Simulation summary

crystal & symmetry & theory & result \\
\hline
Cs3LaCl6 & C2/c & r2SCAN+rVV10 shifted to the HSE06 gap & direct absorption onset at α = 1 μm⁻¹ 6.49 eV; calculated optical absorption onset relative to E$_g$ 0.17 eV; direct absorption onset at α = 10 μm⁻¹ 6.68 eV; absorption coefficient at 589 nm from direct transitions 0.00 per μm; limiting efficiency of a 0.5-micrometre-thick solar cell based on the direct absorption spectrum 0.0 % \\
Na$_2$FeOsO$_6$ & C2/m, no. 12 & r2SCAN+U & magnetic polarization J 0.43 T; Fermi-level spin polarization -100 % \\
ScPtSi3 & P2/m & r2SCAN & stiffness matrix element C$_{44}$ 56.4 GPa; stiffness matrix element C$_{55}$ 75.5 GPa; stiffness matrix element C$_{66}$ 54.7 GPa; stiffness matrix element C$_{15}$ -13.4 GPa; stiffness matrix element C$_{25}$ 10.9 GPa; stiffness matrix element C$_{35}$ -8.9 GPa \\
cubic inverse Heusler Mn$_2$RhSn & - & r2SCAN & net spin magnetic moment including spin–orbit interaction 0.26 μB per formula unit \\
CdBeTe$_2$ & P$\bar{4}$m2, no. 115 & r2SCAN+rVV10 & energy separation between the two highest valence bands 0.00 eV \\
HfGeSe$_6$ & C2/m, no. 12 & r2SCAN+rVV10 & energy separation between the two highest valence bands 0.31 eV \\
Cu$_2$TeCl$_6$ & R$\bar{3}$, no. 148 & r2SCAN+rVV10 & in-plane (ab) electron effective mass 0.78 m₀; electron mass parallel to the c-axis 17 m₀ \\
Sc$_2$IrPd$_3$Sn$_4$ & P$\bar{4}$m2, no. 115 & r2SCAN & average Sc Bader charge 1.60 e; average Ir Bader charge -1.27 e; average Pd Bader charge -0.93 e; average Sn Bader charge 0.21 e \\
AlZr$_3$N$_2$ & P6$_3$/mmc, no. 194 & r2SCAN & Fermi-level DOS projected onto Al 3p orbitals (per eV per Al atom) 0.10; Fermi-level DOS projected onto Zr 4d orbitals (per eV per Zr atom) 0.64; Fermi-level DOS projected onto N 2p orbitals (per eV per N atom) 0.089 \\
Pt$_2$Ga$_2$Al & P$\bar{3}$m1, no. 164 & r2SCAN & formation energy -0.79 eV per atom \\
NaCa$_3$RhO$_6$ & R$\bar{3}$c, no. 167 & r2SCAN & energy above hull (E$_{hull}$) 0.0 meV atom⁻¹; cohesive energy (E$_{coh}$) 5.02 eV per atom; density ρ 4.20 g/cc \\
BaTcF$_6$ & R$\bar{3}$, no. 148 & r2SCAN & formation energy -3.22 eV per atom \\